Simulation summary

interstitial H in amorphous In-Si oxide (In:Si = 5:1) by DD-PBE0 (remark: a learned potential made the glass; the activation energy is too high, to judge by measurements on In-Ga-Zn oxides) -> standard deviation over samples of the long-range migration barrier from the deepest site (charge +1) 0.18 eV